DFT results

Task: estimate the DFT (r2SCAN) result for Ag1 Ge3 La2 Zn4 [P-4m2].
Answer: small-sphere absorption in water over the 400–700 nm range 12 μm²/μm³ and small-sphere absorption in water over the 700–1350 nm range 4.3 μm²/μm³

Task: estimate the DFT (r2SCAN) result for Ba2ZnIn4Ga3 [P-4m2].
Answer: small-sphere absorption in water over the 400–700 nm range 12 μm²/μm³ and small-sphere absorption in water over the 700–1350 nm range 5.3 μm²/μm³

Task: estimate the DFT (r2SCAN) result for Hf1 P6 Sc5 [C2/m].
Answer: small-sphere absorption in water over the 400–700 nm range 12 μm²/μm³ and small-sphere absorption in water over the 700–1350 nm range 6.2 μm²/μm³

Task: estimate the DFT (r2SCAN) result for Au1 Ba2 In4 Pd3 [P-4m2].
Answer: small-sphere absorption in water over the 400–700 nm range 33 μm²/μm³ and small-sphere absorption in water over the 700–1350 nm range 4.8 μm²/μm³

Task: estimate the DFT (r2SCAN) result for In6 La1 Rh4 [I-42m].
Answer: small-sphere absorption in water over the 400–700 nm range 19 μm²/μm³ and small-sphere absorption in water over the 700–1350 nm range 5.7 μm²/μm³

Task: estimate the DFT (r2SCAN) result for Ba2Pt4Sn3Ge [P-4m2].
Answer: small-sphere absorption in water over the 400–700 nm range 29 μm²/μm³ and small-sphere absorption in water over the 700–1350 nm range 5.2 μm²/μm³

Q: What does r²SCAN+rVV10 give for La1 O1 [P6_3/m]?
A: The small-sphere absorption in water over the 400–700 nm range is 37 μm²/μm³ and the small-sphere absorption in water over the 700–1350 nm range is 8.9 μm²/μm³.

Task: estimate the r²SCAN+U result for Cu3 O12 Pr1 Ru4 [Im-3].
Answer: small-sphere absorption in water over the 400–700 nm range 11 μm²/μm³ and small-sphere absorption in water over the 700–1350 nm range 15 μm²/μm³

Q: What does DFT (r2SCAN) give for Hf2Zn3Al [P63/mmc]?
A: The small-sphere absorption in water over the 400–700 nm range is 17 μm²/μm³ and the small-sphere absorption in water over the 700–1350 nm range is 5.7 μm²/μm³.

Q: What does DFT (r2SCAN) give for In1 Ni5 Sb1 [P4/mmm]?
A: The small-sphere absorption in water over the 400–700 nm range is 23 μm²/μm³ and the small-sphere absorption in water over the 700–1350 nm range is 3.4 μm²/μm³.

Task: estimate the DFT (r2SCAN) result for Ga1 Mn2 Mo1 N1 [P4/mmm].
Answer: small-sphere absorption in water over the 400–700 nm range 13 μm²/μm³ and small-sphere absorption in water over the 700–1350 nm range 4.5 μm²/μm³

Task: estimate the DFT (r2SCAN) result for Ir4 Zn3 Zr2 [C2/m].
Answer: small-sphere absorption in water over the 400–700 nm range 12 μm²/μm³ and small-sphere absorption in water over the 700–1350 nm range 4.3 μm²/μm³

Task: estimate the DFT (r2SCAN) result for Cu4 Mg1 Rh1 [F-43m].
Answer: small-sphere absorption in water over the 400–700 nm range 13 μm²/μm³ and small-sphere absorption in water over the 700–1350 nm range 3.8 μm²/μm³

Task: estimate the r²SCAN+rVV10 result for Co1 Pt1 S4 [P2/m].
Answer: small-sphere absorption in water over the 400–700 nm range 11 μm²/μm³ and small-sphere absorption in water over the 700–1350 nm range 6.4 μm²/μm³

Q: What does DFT (r2SCAN) give for As1 Ni1 Ta2 [Amm2]?
A: The small-sphere absorption in water over the 400–700 nm range is 11 μm²/μm³ and the small-sphere absorption in water over the 700–1350 nm range is 4.2 μm²/μm³.

Q: What does DFT (r2SCAN) give for Au6 Cu5 Sb1 [P2/m]?
A: The small-sphere absorption in water over the 400–700 nm range is 22 μm²/μm³ and the small-sphere absorption in water over the 700–1350 nm range is 2.7 μm²/μm³.